Within r2SCAN+rVV10, polar orthorhombic (Pca21) Hf0.5Zr0.5O2 ((001) film at +3% biaxial strain, one quasi-random Hf16Zr16O64 cell, lowest unconstrained path found for polarization reversal in 32 formula units) is found to have an average volume per cation in the transition-state structure of 35.14 Å^3 and a calculated electronic band gap (at the transition state) of 4.63 eV.